harmonic transition-state theory on rev-vdW-DF2 run on cleavage of fluorine from surface-bound WF₆, with WF₅ and F both staying adsorbed, on tetragonal WSi₂(112) terminated by silicon (remark: this method missed its lab check on barriers; the saddle is mainly another motion than the bond's breaking) finished: log10 of the forward rate constant in s⁻¹ at 200 °C = 10.7, log10 of the forward rate constant in s⁻¹ at 300 °C = 10.9, log10 of the forward rate constant in s⁻¹ at 400 °C = 11.0, log₁₀(k_−1/s⁻¹), reverse step, per site with θ = 1 for each reacting adsorbate, T = 300 °C = 0.4, log10 of the reactive sticking coefficient at 300 °C = 0.0
PBEsol on rescaled r2SCAN geometries run on rhodium silicide (#198), freestanding nanowire (growth direction [111], diameter 1.04 nm), modeled as a periodic Rh₂₇Si₂₇ cell of 54 atoms (remark: partly reconstructed from the ideal cut) finished: Fermi-level DOS per atom = 0.535 states/(eV atom)
rev-vdW-DF2 run on a single Al adatom on bare NiAl(110) (remark: the same calculation in r2SCAN+rVV10 missed its lab check on metal adatoms) finished: adatom adsorption energy, E_ads = E(slab+atom) − E(slab) − E(atom) = -3.139 eV
LAK with a full core hole on r2SCAN geometries run on non-crystalline InGaZnO₄ formed by cooling at 270 kelvin per picosecond, O atom (neighbours Zn at 1.96 Å (which has 4 O), Zn at 1.98 Å (4 O), In at 2.05 Å (4 O); 2.93 Å from the defect) at an O vacancy (charge +2; the missing O was bonded to 1 In and 2 Zn; nearest metals Zn at 1.9 Å, Zn at 2.3 Å, In at 2.4 Å, Zn at 3.3 Å and In at 3.3 Å), 1 eV broadening, energies calibrated against the measured ZnO peak (remark: such values missed their lab check; a learned potential made the glass) finished: position of the 5th of 5 absorption peaks at the O K edge = 546.6 eV
scalar-relativistic CCSD(T) run on an isolated pair of neutral Cr and Rh atoms, lowest electronic state found, relative to the separate atoms (remark: not checked against measurements; less sure, as one determinant describes the pair poorly) finished: interatomic potential at 1.6 Å = 1.993 eV, interatomic potential at 1.8 Å = -1.058 eV, interatomic potential at 2 Å = -1.626 eV
rev-vdW-DF2//r2SCAN+rVV10 run on bare amorphous HfO2, ligand transfer O* + NbF5 → O-NbF4* + F*, which hands F to a top Hf atom (originally bonded to 5 O), 1.19 nm² cell (remark: not checked against measurements; a higher saddle may lie on the way; a ligand has nearly transferred in the adsorbed state; one patch of a glass that a learned potential made) finished: reaction barrier with respect to the adsorbed reactant = 0.30 eV
r2SCAN+rVV10 run on Ti single atom on defective free-standing 1H-MoSe₂ monolayer with a four-atom vacancy (1 Mo + 3 neighbouring Se) cut from the upper side (remark: this method missed its lab check) finished: adsorption energy at the most stable site, relative to the isolated atom (positive = bound) = 6.61 eV, relative energy of the permeation transition state (reference: isolated atom) = -5.69 eV, lowest-energy-site energy with respect to bulk titanium = -1.73 eV, saddle-point energy for Ti permeation through the sheet, relative to bulk Ti = -0.81 eV, most favorable site energy, adatom on the perfect sheet as reference = -4.63 eV, transition-state energy for passing through the sheet, relative to an adatom on the pristine sheet = -3.71 eV
PBEsol ΔSCF on r2SCAN+rVV10 geometries run on Mo(110) surface with a 1/2 ML (2×1) oxygen overlayer in threefold sites, surface O atom (bonded to 2 Mo, and to B of the adsorbate; 0.6 Å above the adsorbate-free surface's top heavy atom) beside reacted BCl3 (split into BCl2 (on Mo and O) and Cl (on Mo)), adsorption density 0.89 nm⁻² (remark: its lab check passed, but had no case like this; other products may be lower) finished: binding energy E_b of the oxygen 1s level with respect to the Fermi energy after calibration to one experimental line = 531.74 eV
r2SCAN-D4//ωB97X-D3(BJ) run on gaseous AlFCl, name: chlorofluoroaluminium (remark: not checked against measurements) finished: vertical ionization energy = 9.25 eV, EA_vert = 1.55 eV, EA_adiab = 1.96 eV, vertical detachment energy of the anion = 2.40 eV
PBEsol + Landauer transport run on fcc Rh(111)/bcc Mo(110)/fcc Rh(111) trilayer with a spacer 7 atomic planes thick, stack listed bottom to top, 6:5:6 surface unit cells, maximum strain 3%, twist between close-packed rows of successive crystals 19° then 19°, leads twinned (remark: the same calculation in r2SCAN missed its lab check on sharp joins of pure metals; an idealized interface) finished: resistance–area product (RA) = 1.85 fΩ m², mean probability of electron backscattering at the interface = 80.4 %, ballistic Landauer conductance per unit area = 0.4358 ×10¹⁵ S/m²
ωB97M-V//r2SCAN+rVV10 run on β-ZrF₄ (100) facet, ligand transfer F* + Hhfac → hfac* + HF, which hands hfac to a top Zr atom (originally bonded to 6 F), 1.54 nm² supercell (remark: r2SCAN+rVV10 missed its lab check on barriers) finished: reaction barrier with respect to the adsorbed reactant = 0.62 eV, apparent activation barrier relative to the separated reactants = -0.80 eV, reverse barrier height referenced to the adsorbed products = 0.42 eV, largest cumulative energy rise from any state to a later one on the reaction and desorption pathway = 0.75 eV
r2SCAN+rVV10//rev-vdW-DF2 run on SiCl₂F₂ adspecies on the Si termination of Mo₃Si(110) (remark: the same calculation in rev-vdW-DF2 missed its lab check on binding energies) finished: ΔG of adsorption at 200 °C and a pressure of 10 Pa, harmonic adsorbate model = 0.81 eV, ΔG of adsorption at 300 °C and a pressure of 10 Pa, harmonic adsorbate model = 1.05 eV, ΔG of adsorption at 400 °C and a pressure of 10 Pa, harmonic adsorbate model = 1.28 eV
CCSD(T)//ωB97X-D3(BJ) run on the gas-phase dissociation CH2BrI → CH2Br + I (remark: not checked against measurements) finished: BDE at 0 K = 2.10 eV
RPBE//rev-vdW-DF2 run on the reaction SiH2Cl2* → SiH2Cl* + Cl* on Si-terminated C54-TiSi2(111) precovered with 8.8 Si per nm², 1.36 nm² cell (remark: it binds differently on the clean surface; the clean surface's value is doubtful) finished: transition-state destabilization relative to the clean surface, both energies referenced to the gas (positive = less stable) = 0.73 eV
r2SCAN with a full core hole run on amorphous 3:1:1 indium-gallium-zinc oxide, O atom (neighbours Ga at 1.85 Å (which has 4 O), Zn at 1.95 Å (4 O), In at 2.24 Å (6 O), In at 2.30 Å (5 O)), defect-free quenched configuration #4, spectral broadening 1 eV, measured ZnO peak used as the energy calibration standard (remark: not checked against measurements; a learned potential made the glass) finished: maximum cross-section σ_max of the 1st of 4 O K-edge absorption peaks = 1.17 Mb, absolute height of the 2nd of 4 peaks in the oxygen K-edge absorption spectrum = 0.69 Mb, oxygen K-edge X-ray absorption cross section at peak 3 of 4 = 0.74 Mb, O K-edge NEXAFS peak height (absolute cross section, 4th of 4 peaks) = 0.40 Mb
scalar-relativistic r2SCAN run on an isolated pair of neutral Al and Ir atoms, lowest electronic state found, relative to the separate atoms (remark: not checked against measurements) finished: interatomic potential at 0.6 Å = 795.9 eV, interatomic potential at 0.7 Å = 469.2 eV, interatomic potential at 0.8 Å = 288.0 eV